Within r2SCAN+rVV10, BaHgSnSe4 [#40] is found to have a number of 5p electrons per barium atom in filled states of 6.0, a normalized first moment of the occupied Ba 5p projected density of states about the VBM of -12.26 eV, a number of 5d electrons per mercury atom in filled states of 10, a normalized first moment of the occupied Hg 5d projected density of states about the VBM of -6.14 eV, a number of 5s electrons per tin atom in filled states of 1.3 and a normalized first moment of the occupied Sn 5s projected density of states about the VBM of -7.80 eV.
CsSmMo2O8 [#164] was studied in r²SCAN, where its number of 5p electrons per cesium atom in filled states equals 6.0, its normalized first moment of the occupied Cs 5p projected density of states about the VBM equals -5.38 eV, its number of 5d electrons per samarium atom in filled states equals 1.1, its normalized first moment of the occupied Sm 5d projected density of states about the VBM equals -2.30 eV, its number of 4d electrons per molybdenum atom in filled states equals 3.4 and its normalized first moment of the occupied Mo 4d projected density of states about the VBM equals -3.11 eV.